DFT results

Formula	System	Method	Remark	E_c (intrinsic, max. path slope, forward) [MV/cm]	E_c,int from the path's maximum slope, backward direction [MV/cm]
beryllium- and tin-codoped wurtzite AlN, with 25% and 25% of cation sites occupied, respectively	zero pressure, single Al24Be12Sn12N48 SQS realization, uniform (no nucleation or domain walls) switching through the layered hexagonal structure	r2SCAN+rVV10	this method missed its lab check; real films switch at far lower fields	26.7	26.0
polar Pca2₁ Hf0.5Zr0.5O2 with anion-site N at 3.12% and charge-compensating O vacancies at 1.56% of the O sites	-2% biaxially strained (001) film, disorder represented by a single Hf16Zr16O61N2 SQS, concerted polarization flip via Pbcm as the oxygens pass between cations from one side of their plane to the other	r2SCAN+rVV10	this method missed its lab check; real films switch at far lower fields	19.5	18.5